{"formula": "gaseous FeCl(CO)3", "case": "name: tricarbonylchloroiron", "xc": "ωB97X-D3(BJ)", "remark": "a ground state's spin is unsure", "Fe-Cl distance [Å]": 2.227, "shortest Fe-C distance (center to ligand) [Å]": 1.792, "longest Fe-C distance (center to ligand) [Å]": 1.871, "smallest C-Fe-C angle [degrees]": 94, "largest C-Fe-C angle [degrees]": 173, "smallest C-Fe-Cl angle [degrees]": 86}